Calculated properties

- Mg2ZnO3 (space group C2/m), neutral O vacancy (next to 3 Mg and 3 Zn), under -1% of biaxial strain in the (11-20) plane ({110} on the underlying cubic axes), 24-atom cell, from the pure elements: PBE+D3(BJ) (remark: doubtful: it includes the strain energy of another functional's geometry) E_f 5.25 eV